Computed values

When the gas-phase dissociative ionization e⁻ + YH(OEt)2 → Y(OEt)2 + H⁺ + 2 e⁻ is calculated with B2GP-PLYP-D3(BJ)//ωB97X-D3(BJ) (remark: not checked against measurements), the thermochemical threshold Eth(0 K) is 16.37 eV.